{"formula": "InAlGaScN4", "sg": "Pm", "xc": "LAK", "remark": "doubtful: it includes the strain energy of another functional's geometry", "ΔH_mix relative to ScGaAl2N4 (Pm) and ScGaIn2N4 (Pm) [meV atom⁻¹]": 60.05}